First-principles data

hexagonal YGe2 (P6/mmm) by HSE06 → V/N 21.5 Å³/atom
hexagonal NaICl2 (P6_3/mmc) by r2SCAN → harmonic mean of the directional hole effective masses 1.240 mₑ
tetragonal CaSr3Br8 (I4/mmm), uniaxial strain ε = +3% along [001] by WC → ΔE vs. the undeformed cell 5.316 meV per atom, uniaxial normal stress (compression negative) 1.786 GPa
TiSTe (P-3m1), -4.5% biaxial strain in the (0001) plane by r²SCAN+rVV10 → unit cell dimension a 3.400 angstrom, c 12.85 angstrom, density ρ 5.359 g/cm^3, ⟨dNN⟩ 2.571 angstrom, minimum first-shell distance around S 2.422 angstrom, maximum first-shell bond length around sulfur 2.422 angstrom
tetragonal Ga2GeSe (I-42d), at p = 4 GPa by MACE-MPA-0+D3(BJ) (machine-learned potential) → V/N 22.4 Å³/atom
tetragonal AlCuLaSi2 (I-4m2) by MACE-MPA-0 (machine-learned potential) → lowest Γ-point phonon frequency excluding acoustic modes (imaginary reported as negative) 64.02 cm^-1
AuSn (I4/mmm) by r2SCAN → mean density of states in a window of roughly ±0.4 eV centred on EF 0.439 states/eV per atom
PdNiGe2 (Pmc21), on the lattice of CoNiGe2 by PBEsol → electron-phonon coupling constant λ 0.223, electron MFP at 300 K 14.31 nm
tetragonal BiSnAg4 (P4/mmm) by HSE06 → mean density of states in a window of roughly ±0.2 eV centred on EF 0.334 states/eV per atom, c11 73.72 GPa, c12 73.90 GPa, c13 71.57 GPa, c33 62.57 GPa, c44 21.10 GPa
tetragonal GaLi2LuS4 (I-4) by r2SCAN → lowest Γ-point phonon frequency excluding acoustic modes (imaginary reported as negative) 91.62 cm^-1
Zr4NiCu (I422) by PBEsol → mean density of states in a window of roughly ±0.2 eV centred on EF 1.038 states/eV per atom
rhombohedral SnSiGe2 (R3m), +3% biaxial strain parallel to (0001) by AM05 → mean density of states in a window of roughly ±0.2 eV centred on EF 0.065 states/eV per atom, ΔE vs. the undeformed cell 18.81 meV per atom, mean in-plane stress (negative in compression) 3.764 GPa